Calculated properties

rVV10 predicts that monoclinic LaPO4 has a computed least direct gap of 4.63 eV. Experiment gives it a band gap of 8.7 eV.
r2SCANh predicts that LaCsP4O12 [P21] (based on the r2SCAN crystal structure) has a computed least direct gap of 6.97 eV.
r2SCANh predicts that orthorhombic ZnSb [Pbca] (based on the r2SCAN crystal structure) has a computed least direct gap of 1.04 eV.
PBE0 gives KAsSe2 [Cc] (cell and ions relaxed in r2SCAN+rVV10) a computed least direct gap of 3.07 eV.
BLYP predicts that LiI [Fm-3m] has a computed least direct gap of 4.14 eV. In experiments on it, the band gap is 6.1 eV (NaCl structure).
an optimally tuned hybrid with spin-orbit coupling gives Zn2MoO7Te [P21] (based on the r2SCAN crystal structure) a computed least direct gap of 5.61 eV.
r2SCAN0 predicts that bowieite (Rh2S3) (based on the r2SCAN crystal structure) has a computed least direct gap of 1.92 eV. As measured, it has a band gap of 0.8 eV (orthorhombic, thermal gap).
r2SCAN0 gives KH3Se2O6 [Pbcn] a computed least direct gap of 7.46 eV. In the lab, it shows an optical gap of 4.88 eV (single crystal, 293 K, optical absorption edge).